When gaseous ZrCl3(OSiMe3) (name: trichloro(trimethylsiloxo)zirconium) is calculated with ωB97X-D3(BJ), the Hirshfeld atomic charge of Zr is 0.70 e, the Hirshfeld charge q(Cl) per atom is -0.20 e and the Hirshfeld charge on the trimethylsiloxo ligand is -0.11 e.
When the reaction [C4H9S]* + HfCl4 → Cl* + [C4H9S]HfCl3 at a full inhibitor layer of butanethiol (bound by BuSH + OH* → C4H9S* + H2O; 3.3 per nm²), less one molecule per cell, on amorphous HfO$_2$ with 6.7 OH per 100 Å² of surface (10 Pa gas pressure, 1.19 nm² cell) is calculated with transition-state theory on rev-vdW-DF2//r²SCAN+rVV10 (remark: not checked against measurements; from a constrained structure, not a true saddle; one patch of a glass that a learned potential made; the constraint may raise the top; the separated products may be too high; with estimated vibrations), the log10 of net reaction events per site per second at 150 °C, disregarding competing reactions is -4.5, the log10 of net reaction events per site per second at 250 °C, disregarding competing reactions is 0.1 and the log10 of net reaction events per site per second at 350 °C, disregarding competing reactions is 2.3.
We ran r²SCAN+rVV10 on tetragonal P42/nmc ZrO$_2$ with Al substituting 6.25% of the cation sites and charge-compensating vacancies on 1.56% of the O sites (Zr$_{30}$Al$_2$O$_{63}$ SQS supercell, one configuration, matched to the polar phase's (001) plane at -3% biaxial strain, own lowest-energy orientation) and found that its Al effective coordination number is 4.0, its average bond length of Al is 1.803 angstrom, its Zr effective coordination number is 6.4, its average bond length of Zr is 2.128 angstrom, its O effective coordination number is 3.1 and its average bond length of O is 2.100 angstrom.
When the gas-phase dissociative electron attachment e⁻ + Si(O)Me → SiMe⁻ + O is calculated with PBE0-D3(BJ)//ωB97X-D3(BJ) (remark: not checked against measurements), the thermochemical threshold at 0 K is 5.10 eV.